Simulation summary

According to LAK + Landauer transport, Ni at the Σ9 (114)[1-10] symmetric tilt grain boundary in bcc Mo (substituting for Mo, 1.19 solute atoms per nm²) (remark: the same calculation in r2SCAN missed its lab check on pure metals' clean boundaries) has an excess specific resistance relative to the clean boundary of -0.034 fΩ m², a RA of 0.922 fΩ m², an electron reflection coefficient R (mean) of 52.2 % and a Landauer conductance per unit area of 0.5662 ×10¹⁵ S/m².